- TbOBr [R3̄m], temperature: 300: r2SCAN+rVV10 vdW-corrected r2SCAN phonon thermal conductivity κph in the direction of best heat conduction at 300 K 17.5 W/(m·K), mean κ_lat at 300 K with no phonon–isotope scattering (r2SCAN phonon BTE) 12.48 W/(m·K), 4-phonon to total scattering rate ratio for heat-carrying modes (phonon BTE, r2SCAN, 300 K) 7 %, phonon mean free path at 50% cumulative lattice thermal conductivity at 300 K (BTE, r2SCAN) 53.5 nm
- Sc₂CBr₂ [P3̄m1]: r2SCAN+rVV10 theoretical density 4.37 g/cm^3, ΔE vs. competing phases -56 meV/atom, cohesive energy 5.35 eV per atom
- Sc₂Rh₃Zn [P3̄m1]: r2SCAN cell volume per atom 15.3 A^3/atom
- ZrIBr [Pnma]: rev-vdW-DF2 theoretical density 5.75 g/cm^3, ΔE vs. competing phases 8 meV/atom
- β-lanthanum pentaborate: r2SCAN magnetic moment 0.00 μ_B/atom
- BiB₃O₆ (BiBO) [P2/c]: r2SCAN, of the electrons alone, at long wavelengths refr. index 1.842, birefringence 0.271 [measured: BiB3O6 (C2): refractive index 1.9518 (at 589 nm, greatest principal value)]
- LiTh₃AsO₅ [R3̄m]: r2SCAN formation energy per atom -3.42 eV per atom
- CuBe [Cmcm]: r2SCAN theoretical density 6.24 g/cm^3, cohesive energy 3.91 eV per atom, density of states at the Fermi level 0.235 per eV per atom